Computed values

Calculations on a substitutional Fe impurity at the In site (site 3 of 3) in In6NPAs4 in C2, monoclinic (on 1 of 24 sublattice sites) with Hartree-Fock yield a net spin moment of the cell of 3 μB and a largest spin moment on one atom of 4.502 μB.

With r²SCAN, we obtain for a substitutional Re impurity at the Si site in wurtzite silicon carbide (on 1 of 36 sublattice sites) a net spin moment of the cell of 1 μB.

Calculations on Sn substituting for Bi in SrBi2Al2O7 in R32 (1 in 8) with PBEsol yield a net spin moment of the cell of 1 μB and a largest spin moment on one atom of 0.115 μB.

With LDA, we obtain for Cu substituting for Cd (site 2 of 6) in Cd8S7Se in Pmm2 (1 in 16) (remark: doubtful: the moment doesn't fit the electron count, so bands are partly filled on this k-mesh) a net spin moment of the cell of 0.799 μB and a largest spin moment on one atom of 0.256 μB.

Calculations on a substitutional Na impurity at the Mg site in magnesium sesquicarbide in Pnnm, orthorhombic (on 1 of 16 sublattice sites) with HSE06 (remark: doubtful) yield a net spin moment of the cell of 0.250 μB and a largest spin moment on one atom of 0.028 μB.

With LDA, we obtain for a substitutional I impurity at the S site (site 7 of 8) in TiSn3S8 in P3m1, trigonal (on 1 of 24 sublattice sites) (remark: doubtful) a net spin moment of the cell of 0.192 μB and a largest spin moment on one atom of 0.013 μB.

With rev-vdW-DF2, we obtain for a substitutional Ba impurity at the Cs site in CsRbZn2P2 in P-3m1, trigonal (on 1 of 4 sublattice sites) (remark: doubtful) a net spin moment of the cell of 0.202 μB and a largest spin moment on one atom of 0.014 μB.

With r2SCAN+D3(BJ), we obtain for C substituting for O (4-fold site) in tetragonal SrTiO3 in I4/mcm (1 in 24) a net spin moment of the cell of 2 μB and a largest spin moment on one atom of 1.073 μB.

With r²SCAN, we obtain for a substitutional As impurity at the O site (site 1 of 7) in lithium chromium pyrophosphate in P21, monoclinic (on 1 of 28 sublattice sites) a net spin moment of the cell of 11 μB and a largest spin moment on one atom of 2.622 μB.

With LDA, we obtain for a neutral interstitial H atom in Al2NP in Pmn21, orthorhombic (supercell size: 32 atoms) (remark: doubtful: the moment doesn't fit the electron count, so bands are partly filled on this k-mesh) a net spin moment of the cell of 0.556 μB and a largest spin moment on one atom of 0.052 μB.

Calculations on a neutral Hf vacancy defect in Hf2Fe2Zn in P4/mbm, tetragonal (supercell size: 30 atoms) with PBEsol (remark: doubtful) yield a net spin moment of the cell of 9.422 μB.

With DD-RSH-CAM, we obtain for Ge substituting for Ga (site 4 of 4) in Ga4SeS3 in P-6m2 (1 in 24) (remark: doubtful) a net spin moment of the cell of 1 μB.

With mBJ, we obtain for a neutral P vacancy defect (site 1 of 3) in ordered AlP0.5As0.5 in C2, monoclinic (supercell size: 36 atoms) (remark: doubtful) a net spin moment of the cell of 0.335 μB and a largest spin moment on one atom of 0.021 μB.

Calculations on a substitutional Ru impurity at the In site in indium niobate in P2/c, monoclinic (on 1 of 4 sublattice sites) with AK13 yield a net spin moment of the cell of 1 μB and a largest spin moment on one atom of 0.878 μB.

With PBEsol, we obtain for a neutral N vacancy defect (site 3 of 4) in ordered Sn1.5Si1.5N4 in C2, monoclinic (supercell size: 28 atoms) (remark: doubtful: the moment doesn't fit the electron count, so bands are partly filled on this k-mesh) a net spin moment of the cell of 0.866 μB and a largest spin moment on one atom of 0.120 μB.

Calculations on a substitutional Bi impurity at the Ca site in rocksalt quicklime (on 1 of 16 sublattice sites) with mTASK yield a net spin moment of the cell of 1 μB and a largest spin moment on one atom of 0.389 μB.

Calculations on a substitutional Ru impurity at the Ta site in rhombohedral double perovskite Ba2BiTaO6 (on 1 of 4 sublattice sites) with PBEsol yield a net spin moment of the cell of 3 μB and a largest spin moment on one atom of 1.670 μB.

With PBEsol, we obtain for a substitutional Co impurity at the Fe site in Ta2VFe in P4/mmm, tetragonal (on 1 of 8 sublattice sites) (remark: doubtful) a net spin moment of the cell of 1.725 μB.

With PBEsol, we obtain for a neutral F vacancy defect (2-fold site) in Ag3CuF8 in R-3m, rhombohedral (supercell size: 24 atoms) (remark: doubtful) a net spin moment of the cell of 0.238 μB and a largest spin moment on one atom of 0.657 μB.

With TM, we obtain for In substituting for Ca (site 2 of 2) in two-layer pseudowollastonite (CaSiO3) in C2/c (1 in 6) a net spin moment of the cell of 0.998 μB and a largest spin moment on one atom of 0.447 μB.

With HSE06, we obtain for a substitutional Br impurity at the O site in rutile vanadium dioxide in P42/mnm, tetragonal (on 1 of 16 sublattice sites) a net spin moment of the cell of 9 μB and a largest spin moment on one atom of 1.152 μB.

Calculations on a substitutional Ir impurity at the Ge site (site 1 of 2) in germanium disulfide in Fdd2, orthorhombic (with 16.7% iridium) with HLE16 yield a net spin moment of the cell of 1 μB and a largest spin moment on one atom of 0.419 μB.

Calculations on N substituting for O in RbAgO2 in Pmmm (1 in 16) with PBEsol yield a net spin moment of the cell of 1 μB and a largest spin moment on one atom of 0.680 μB.

Calculations on a substitutional Cd impurity at the Ge site in alpha-cristobalite germania (with 6.25% cadmium) with PBEsol yield a net spin moment of the cell of 2 μB and a largest spin moment on one atom of 0.350 μB.